First-principles data

r2SCAN-D4/SMD//B3LYP-D4 run on rupture of the Si–N linkage of Si(NH2)(OH)2–NHSiH3 (a molecular model of silicon nitride) on reaction with the F⁻ ion in water, plus 3 explicit H2O, etchant conc. 1 M, proceeding associatively (remark: this method missed its lab check; the change with temperature is unreliable; ωB97M-V's Si-N barriers are far below those from measured etch rates) finished: log10 of the Eyring rate per bond in s⁻¹ (80 °C, 1 mol/L of etchant) = 2.9
ωB97M-V/C-PCM//B3LYP-D4 run on aqueous-phase oxidation by the HO2⁻ anion of the Ge–H bond in SiGe modeled as a Ge(GeH3)2(SiH3)–H cluster, one-step oxidation, [etchant] = 1 M, 3 extra explicit H2O (remark: this method missed its lab check; the change with temperature is unreliable; B3LYP-D4 and ωB97M-V disagree, so the saddle may be misplaced; probably too high, as this functional overestimates saddles with a long O-O bond; ωB97M-V's barriers for Ge and SiGe are far above those from measured etch rates) finished: log10 of the Eyring rate per bond in s⁻¹ (80 °C, 1 mol/L of etchant) = -8.3
ωB97M-V/C-PCM//B3LYP-D4 run on H2O2-mediated cleavage of the Hf–N bond in aqueous solution (O–O bond preserved, oxidised hafnium nitride surface modelled as a Hf(OH)3-NHHf(OH)3 cluster), 3 additional explicit H₂O, etchant at 1 mol L⁻¹, path starting with binding of the new group at the metal center (remark: this method missed its lab check; the change with temperature is unreliable; the metal has fewer neighbors than in many solids, so may react far more easily than its film; the metal may hold too few waters; ωB97M-V's barriers on metals are below measured ones; forms with a further bridge, which can be much lower, were left out) finished: log10 of the Eyring rate per bond in s⁻¹ (80 °C, 1 mol/L of etchant) = 1.2
ωB97M-V/C-PCM//B3LYP-D4 run on oxidation of the Si–Si bond in the silicon cluster model SiH2(OH)-Si(SiH3)3 by HO2⁻ in aqueous solution, 1 M etchant, +3 explicit H2O, multi-step oxidation (remark: this method missed its lab check; the change with temperature is unreliable) finished: log10 of the Eyring rate per bond in s⁻¹ (80 °C, 1 mol/L of etchant) = 8.2
r2SCAN-D4/SMD//B3LYP-D4 run on aqueous TaO(OH)2-OTaO(OH)2 + OH⁻ reaction (Ta–O cleavage, Ta2O5 cluster model), 3 additional explicit water molecules, 1 M etchant, hydrolysis (remark: this method missed its lab check; the change with temperature is unreliable; the metal has fewer neighbors than in many solids, so may react far more easily than its film; the metal may hold too few waters; ωB97M-V's barriers on metals are below measured ones; forms with a further bridge, which can be much lower, were left out) finished: log10 of the Eyring rate per bond in s⁻¹ (80 °C, 1 mol/L of etchant) = 2.2
PBE0-D3(BJ)/SMD//B3LYP-D4 run on the aqueous cleavage of the Si-N bond of Si(OH)3-NH2 (a cluster model of silicon nitride) by acid hydrolysis with H3O⁺, no further explicit waters, etchant at 1 mol/L, associative path (remark: this method missed its lab check; the change with temperature is unreliable; with so few waters the separated reactants lie too high, so the etchant seems too reactive; ωB97M-V's Si-N barriers are far below those from measured etch rates) finished: log10 of the Eyring rate per bond in s⁻¹ (80 °C, 1 mol/L of etchant) = 1.4, log10 of the Eyring rate per bond in s⁻¹ (160 °C, 1 mol/L of etchant) = 3.6
PBE0-D3(BJ)/SMD//B3LYP-D4 run on aqueous Si-Si cleavage reaction between NH3 and the Si(SiH3)(OH)2-SiH3 cluster model of silicon, plus 3 explicit H2O, etchant conc. 1 M, proceeding associatively (remark: this method missed its lab check; the change with temperature is unreliable) finished: log10 of the Eyring rate per bond in s⁻¹ (80 °C, 1 mol/L of etchant) = -1.9
PBE0-D3(BJ)/SMD//B3LYP-D4 run on reaction of F⁻(aq) with the silicon nitride model cage Si4(NH)6 that breaks the Si–N bond of SiF-NH at one corner (remaining corners terminated with H), plus 3 explicit H2O, etchant conc. 1 M, proceeding associatively (remark: this method missed its lab check; the change with temperature is unreliable; ωB97M-V's Si-N barriers are far below those from measured etch rates) finished: log10 of the Eyring rate per bond in s⁻¹ (80 °C, 1 mol/L of etchant) = 2.4
r2SCAN-D4/SMD//B3LYP-D4 run on breaking of the Si-N bond by NH2O⁻(aq) in SiN_x modeled as the cluster SiF3-NHSiH3, plus 3 explicit H2O, etchant conc. 1 M, proceeding associatively (remark: this method missed its lab check; the change with temperature is unreliable; ωB97M-V's Si-N barriers are far below those from measured etch rates) finished: log10 of the Eyring rate per bond in s⁻¹ (80 °C, 1 mol/L of etchant) = 6.7
ωB97M-V/C-PCM//B3LYP-D4 run on aqueous oxidation of the Si-Si bond of SiH2-SiH2 in the ring SiH2(SiH2)4 (a cluster model of amorphous silicon) by HO2⁻, 1 M etchant, +3 explicit H2O, multi-step oxidation (remark: this method missed its lab check; the change with temperature is unreliable) finished: log10 of the Eyring rate per bond in s⁻¹ (80 °C, 1 mol/L of etchant) = 5.0
r2SCAN-D4/SMD//B3LYP-D4 run on the aqueous cleavage of the Si-N bond of Si(CH3)3-NHSiH3 (a cluster model of SiCN) by OH⁻, 3 further explicit waters, etchant at 1 mol/L, associative path (remark: this method missed its lab check; the change with temperature is unreliable; ωB97M-V's Si-N barriers are far below those from measured etch rates) finished: log10 of the Eyring rate per bond in s⁻¹ (80 °C, 1 mol/L of etchant) = -1.6
r2SCAN-D4/SMD//B3LYP-D4 run on Si–Ge bond cleavage in SiH2(GeH3)-GeH3 (a cluster model of SiGe) by H3PO4 in aqueous solution, 1 M etchant, +3 explicit H2O, direct reaction, no adduct formed (remark: this method missed its lab check; the change with temperature is unreliable; ωB97M-V's barriers for Ge and SiGe are far above those from measured etch rates) finished: log10 of the Eyring rate per bond in s⁻¹ (80 °C, 1 mol/L of etchant) = -5.8, log10 of the Eyring rate per bond in s⁻¹ (160 °C, 1 mol/L of etchant) = -4.2
r2SCAN-D4/SMD//B3LYP-D4 run on aqueous Si-N scission of Si(NH2)3-NH2 (SiN cluster model) by 2 HF, reactants plus 3 explicit H2O, preformed etchant complex conc. 1 M, associative mechanism (remark: this method missed its lab check; the change with temperature is unreliable; ωB97M-V's Si-N barriers are far below those from measured etch rates) finished: log10 of the Eyring rate per bond in s⁻¹ (80 °C, 1 mol/L of preassociated etchant) = 6.7
r2SCAN-D4/SMD//B3LYP-D4 run on Si-O bond breaking by aqueous HF/HCl etchant in the Si(CH3)(OH)2-OSiH3 cluster model of low-k carbon-doped oxide, reactants plus 3 explicit H2O, preformed etchant complex conc. 1 M, associative mechanism (remark: this method missed its lab check; the change with temperature is unreliable) finished: log10 of the Eyring rate per bond in s⁻¹ (80 °C, 1 mol/L of preassociated etchant) = 2.6
PBE0-D3(BJ)/SMD//B3LYP-D4 run on reaction of the Cl⁻ anion with Hf(OH)3–OHf(OH)3 (model compound for HfO2) that cleaves the Hf–O linkage in water, 3 additional explicit H₂O, etchant at 1 mol L⁻¹, path starting with binding of the new group at the metal center (remark: this method missed its lab check; the change with temperature is unreliable; the metal has fewer neighbors than in many solids, so may react far more easily than its film; the metal may hold too few waters; ωB97M-V's barriers on metals are below measured ones; forms with a further bridge, which can be much lower, were left out) finished: log10 of the Eyring rate per bond in s⁻¹ (80 °C, 1 mol/L of etchant) = 4.3
PBE0-D3(BJ)/SMD//B3LYP-D4 run on the aqueous cleavage of the Si-Si bond of SiH2(OH)-SiH2SiH3 (a cluster model of silicon) by HF2⁻, 3 further explicit waters, etchant at 1 mol/L, associative path (remark: this method missed its lab check; the change with temperature is unreliable) finished: log10 of the Eyring rate per bond in s⁻¹ (80 °C, 1 mol/L of etchant) = 2.8